First-principles data

## Fe4CoIn2 intermetallic (R-3m)
SCAN+rVV10 results
net magnetic moment: 1.63 μB/atom

## BaSrRh2O6 (P3m1), +1.2% biaxial strain in the (0001) plane
PET-OMat-S (machine-learned potential) results
energy relative to the unstrained cell: 1.825 meV/atom
mean in-plane stress, positive in tension: 1.567 GPa

## SnTeS4 (P2/m), +1.5% shear strain between [100] and [010]
DFT-LDA results
remark: doubtful
hole mass (harmonic mean over directions): 0.628 m_e

## Au2CdGeS4 (I-42m)
vdW-DF3-opt2 results
volume: 22.8 Å³/atom

## infinite-layer LaNiO2, +1.6% uniaxial strain along [001]
MACE-MPA-0 (machine-learned potential) results
energy relative to the unstrained cell: 1.347 meV/atom
uniaxial stress, positive in tension: 1.809 GPa

## calcium zinc arsenide (CaZnAs) (C2/m)
PBEsol+D3 results
transverse speed of sound in a polycrystal: 2.467 km/s
elastic Debye temperature: 295.9 K

## rhodium germanide (Rh8Ge) (I4/mmm)
r2SCAN+rVV10 results
density of states within about 0.2 eV of the Fermi level: 1.435 states/eV per atom

## strontium manganese antimonide (SrMnSb2) (P4/nmm), +0.75% biaxial strain in the (001) plane
PET-OMat-S (machine-learned potential) results
volume: 27.8 Å³/atom

## Li2SrAsP (I4mm)
AM05 results
calculated band gap: 0.00 eV

## Sr2CuO2I (R-3m), -1.6% biaxial strain in the (0001) plane
PET-MAD-S 1.6 (machine-learned potential) results
volume: 23.4 Å³/atom

## iridium indium oxide (IrIn6O12) (R-3), -0.5% uniaxial strain along [0001]
DFT (PBEsol) results
energy relative to the unstrained cell: 0.207 meV/atom
uniaxial stress, positive in tension: -0.904 GPa

## Ru3Ir2Ni2 intermetallic (R-3m), +2% biaxial strain in the (10-10) plane
DFT (r2SCAN) results
lattice constant a: 2.651 Å
lattice constant c: 45.45 Å
density: 14.27 g/cm³
mean distance to the nearest neighbour: 2.626 Å
shortest distance from Ni to its first shell of neighbours: 2.618 Å
longest distance from Ni to its first shell of neighbours: 2.715 Å

## silver germanide (Ag4Ge) (P4/nbm)
DFT (PBEsol) results
remark: doubtful: two programs disagree under PBEsol
refractive index at 589 nm: 2.708
extinction coefficient at 589 nm: 4.253
refractive index at 193 nm: 0.996

## Ni5FeCo4 intermetallic (P4/mmm)
rVV10 results
remark: doubtful: it includes the strain energy of another functional's geometry
formation energy: 0.13 eV/atom

## 6H-ZnS, +1.5% uniaxial strain along [11-20]
DFT (r2SCAN) results
hole mass (harmonic mean over directions): 0.443 m_e
energy relative to the unstrained cell: 1.265 meV/atom
uniaxial stress, positive in tension: 1.478 GPa
observed: unstrained ZnS (phase not stated): hole mass = 0.57 m_e (weighted average)

## Pd2AuSn4 (R-3m), at 2.5 GPa
MS-PBEl results
density of states within about 0.2 eV of the Fermi level: 0.327 states/eV per atom